formula, system, theory, remark, result
interstitial hydrogen in amorphous indium titanium oxide (In:Ti = 5:1), "E_F at CBM, ½H2 as reference state, 155-atom structure no. 4", DFT-HSE06, a learned potential made the glass; not checked against measurements; includes a lasting rearrangement of the glass, minimum formation energy across sites in the -1 charge state (O–H configuration with two electrons trapped nearby) 0.22 eV
interstitial H in amorphous In-Ga-Sn oxide (In:Ga:Sn = 4:1:1), "mean over samples, Fermi level at the conduction band minimum, against ½H2", DD-PBE0, a learned potential made the glass; not checked against measurements, "site-minimum formation energy, charge +1 -1.27 eV; minimum formation energy across sites in the -1 charge state, excluding non-hydride configurations at -1 0.76 eV"
interstitial hydrogen in amorphous tin zinc oxide (Sn:Zn = 1:1), "E_F at CBM, ½H2 as reference state, 155-atom structure no. 3", DFT-r2SCAN, a learned potential made the glass; not checked against measurements, "site-minimum formation energy, charge +1 -1.25 eV; minimum formation energy across sites in the -1 charge state, excluding non-hydride configurations at -1 1.11 eV"
interstitial H in amorphous In-Ga-Mg-O with an In:Ga:Mg atomic ratio of 1:1:1, "E_F at CBM, ½H2 as reference state, 154-atom structure no. 1", DFT-HSE06, a learned potential made the glass; not checked against measurements; includes a lasting rearrangement of the glass, minimum formation energy across sites in the -1 charge state (O–H configuration with two electrons trapped nearby) -0.81 eV
interstitial H in amorphous In-Hf oxide (In:Hf = 5:1), "155-atom sample no. 3, Fermi level at the conduction band minimum, against ½H2", DD-PBE0, a learned potential made the glass; not checked against measurements, "site-minimum formation energy, charge +1 -0.65 eV; minimum formation energy across sites in the -1 charge state, excluding non-hydride configurations at -1 0.48 eV"
oxygen vacancy in amorphous In2O3, "E_F at CBM, ½O2 as reference state, 180-atom structure no. 3", DFT-HSE06, a learned potential made the glass; not checked against measurements, "site-minimum formation energy, charge +2 1.22 eV"
interstitial H in amorphous In-Si oxide (In:Si = 5:1), "155-atom sample no. 2, Fermi level at the conduction band minimum, against ½H2", DFT-HSE06, a learned potential made the glass; not checked against measurements, "site-minimum formation energy, charge +1 -1.49 eV; minimum formation energy across sites in the -1 charge state, excluding non-hydride configurations at -1 0.49 eV"
interstitial H in amorphous In-Ga-Zn oxide (In:Ga:Zn = 1:1:2), "162-atom sample no. 1, Fermi level at the conduction band minimum, against ½H2", HISS, a learned potential made the glass; not checked against measurements, "site-minimum formation energy, charge +1 -0.96 eV"